Simulation summary

PBE gives a neutral vacancy on the Zn sublattice (next to 4 S) in Zn2BeS2Te [#44] (30-atom simulation cell) an average displacement of first-nearest-neighbor atoms away from the defect site of -0.030 Å and a largest displacement magnitude among host-lattice atoms of 0.140 Å.
PBEsol predicts that a neutral vacancy on the In sublattice in ordered Sc0.4In0.2Al0.4N [#166] (40-atom simulation cell) has an average displacement of first-nearest-neighbor atoms away from the defect site of 0.086 Å and a largest displacement magnitude among host-lattice atoms of 0.098 Å.
LDA predicts that a neutral Mg vacancy (site 2 of 2) in Mg3Zn2O5 [C2/m] (30-atom cell) has an average displacement of first-nearest-neighbor atoms away from the defect site of 0.150 Å and a largest displacement magnitude among host-lattice atoms of 0.185 Å.
PBEsol gives a neutral Sn antisite on the Se site in Sn2GeSeTe2 [#156] (24-atom simulation cell) an average displacement of first-nearest-neighbor atoms away from the defect site of -0.017 Å and a largest displacement magnitude among host-lattice atoms of 0.117 Å.
r2SCAN gives a neutral vacancy on the Cs sublattice in PtCs2C2 [#164] (30-atom simulation cell) an average displacement of first-nearest-neighbor atoms away from the defect site of 0.135 Å and a largest displacement magnitude among host-lattice atoms of 0.414 Å.
PBE gives a neutral vacancy on the O sublattice (site 3 of 3) in Ta2O5 [#55] (28-atom simulation cell) an average displacement of first-nearest-neighbor atoms away from the defect site of -0.236 Å and a largest displacement magnitude among host-lattice atoms of 0.469 Å.
r2SCAN gives a neutral vacancy on the Ga sublattice (site 1 of 2) in AlGa2As3 [#4] (24-atom simulation cell) an average displacement of first-nearest-neighbor atoms away from the defect site of -0.104 Å and a largest displacement magnitude among host-lattice atoms of 0.175 Å.
PBE+D3(BJ) gives a neutral W vacancy in NbWS4 [R3m] (24-atom cell) an average displacement of first-nearest-neighbor atoms away from the defect site of 0.037 Å and a largest displacement magnitude among host-lattice atoms of 0.087 Å.
r2SCAN gives a neutral vacancy on the Se sublattice (site 1 of 2) in ordered CdS0.5Se0.5 [#160] (32-atom simulation cell) an average displacement of first-nearest-neighbor atoms away from the defect site of -0.300 Å and a largest displacement magnitude among host-lattice atoms of 0.714 Å.
PBE gives a neutral Hf vacancy (site 2 of 2) in HfTiN2 [P2/m] (24-atom cell) an average displacement of first-nearest-neighbor atoms away from the defect site of 0.060 Å and a largest displacement magnitude among host-lattice atoms of 0.172 Å.
PBEsol gives a neutral vacancy on the Ge sublattice (site 5 of 5) in ordered Ge2.5Si0.5N4 [#6] (28-atom simulation cell) an average displacement of first-nearest-neighbor atoms away from the defect site of 0.003 Å and a largest displacement magnitude among host-lattice atoms of 0.184 Å.
PBE predicts that a neutral O vacancy in CsAlO2 [Fd-3m] (32-atom cell) has an average displacement of first-nearest-neighbor atoms away from the defect site of -0.107 Å and a largest displacement magnitude among host-lattice atoms of 0.107 Å.